compound, space group, theory, remark, net magnetization [μ_B/atom], measured
Sc6RuSb2, P-62m, r2SCAN meta-GGA, the magnetic order is undecided, 0.1, -
ordered Mg1.25Cd0.75HfO4, C2, r²SCAN+rVV10, -, 0.0, -
SrCaB10C4N4H6, Cm, r2SCAN meta-GGA, -, 0.0, -
praseodymium disilicate, P-1, HSE06 hybrid DFT, 4f moments left out, 0.0, -
RaBi2Te4, Pnma, r²SCAN+rVV10, -, 0.0, -
Ca10(O2)(PO4)6, P-3, r2SCAN meta-GGA, -, 0.0, -
Y2CoIn, P4/mmm, r2SCAN meta-GGA, -, 0.3, -
WAl4, Cm, r2SCAN meta-GGA, -, 0.0, -
SrHfZrOs3PtAl2, Pmmn, DFT (PBEsol), -, 0.0, -
BaLa3SbTe3, P4/mmm, r²SCAN+rVV10, -, 0.0, -
SrAg24Ni7F48, P-1, r²SCAN+U, -, 0.1, -
NaTi2O4, Fd-3m, r2SCAN meta-GGA, -, 0.1, -
Ca3Pb2As2Se2, P-3m1, r²SCAN+rVV10, -, 0.0, -
LiHfNiAl, F-43m, r2SCAN meta-GGA, -, 0.0, -
AgNiAlBr6, R3, r2SCAN meta-GGA, the magnetic order is undecided, 0.2, -
Cs2BeO2, I4/mmm, r2SCAN meta-GGA, -, 0.0, -
Pt3Tl2, P63/mmc, r2SCAN meta-GGA, -, 0.0, -
Ca5Bi3, P63/mcm, r²SCAN+rVV10, -, 0.1, -
MnFeCo4Si2, P4/mmm, r2SCAN meta-GGA, -, 1.4, "Co2Fe0.5Mn0.5Si (alloy, Heusler, Fm-3m): saturation moment per atom = 1.38 μB (epitaxial film, low temperature, SQUID magnetometry)"
KGaF4, Pnma, r2SCAN meta-GGA, -, 0.0, -
TiFeOs2Al2, P-3m1, r2SCAN meta-GGA, -, 0.0, -
CsMoReO7, Cmc21, r²SCAN+U+rVV10, -, 0.0, -
stannite Cu2HgSnSe4, I-42m, r2SCAN meta-GGA, -, 0.0, -
Ag16Hg7PdGe8S32, P1, r²SCANh, -, 0.0, -
Pb3Ta2S4, P-3m1, vdW-DF3-opt2, -, 0.0, -
Ba11Ga9C60, Amm2, r²SCAN+rVV10, the magnetic order is undecided, 0.0, -
LuGe2, Cmmm, r2SCAN meta-GGA, -, 0.0, -
Mn5AlB6, Pmmm, r2SCAN meta-GGA, -, 0.0, -
Ti2Nb3S2, I4/mmm, r2SCAN meta-GGA, -, 0.0, -
aluminum monoselenide, R3m, r²SCAN+rVV10, -, 0.0, -
ordered HgIn0.5GaAl0.5S4, P2, HSE06+D3, -, 0.0, -
Rb2PrTe2Br, P-3m1, r²SCAN+rVV10, 4f moments left out, 0.0, -